{"compound": "C-type yttrium sesquioxide", "system": "Al_Y center, charge +2, C2 symmetry", "method": "HSE06 at r2SCAN's lattice", "average distance between the defect Al atom and 4 neighboring O atoms [Å]": 1.840}